We ran r2SCAN on O3 Ti1 Tl2 in #36 and found that its volume is 17.2 Å³ per atom.